DFT results

1. Pb1 Te2 Zn1 [P3m1], atomically thin sheet, 2 layers: rVV10 hole mass (harmonic mean over directions) 0.803 m_e
2. Cu2 Pr1 Si2 [I4/mmm]: MACE-MPA-0 (machine-learned potential) volume 16.9 Å³ per atom
3. NiAs-type AlP [P63/mmc], (11-20) surface, 8.9 Å film: r2SCAN+D4 (remark: doubtful: it includes the strain energy of another functional's geometry) surface energy 1.24 J/m²
4. (101̄0)-oriented Ir3 V1 surface [P6₃/mmc], 9.4 Å film: HSE12s (remark: doubtful: it includes the strain energy of another functional's geometry) surface energy 3.28 J/m²
5. Mo3 Ta1 [P4/nmm], W dopant on a Ta site, 1 in 8: BEEF-vdW (remark: doubtful: it includes the strain energy of another functional's geometry) substitution energy 0.52 eV
6. YAg7Al5 [C2], neutral Ag vacancy (next to 5 Ag, 5 Al and 2 Y), 26-atom cell: PBEsol density of states within about 0.4 eV of the Fermi level 0.330 states/eV per atom
7. Hf2Nb2TiC5 [R3m]: vdW-DF2 density of states within about 0.4 eV of the Fermi level 0.295 states/eV per atom
8. AcOBr [P4/nmm], (100) surface, 4.3 Å film: HSE06 calculated smallest direct gap 5.347 eV